Computed values

[mBEEF] ordered Mg0.5Cd0.5S0.5Se0.5 (No. 156), (11-20) facet, 10.4 Å slab: electron affinity = 3.75 eV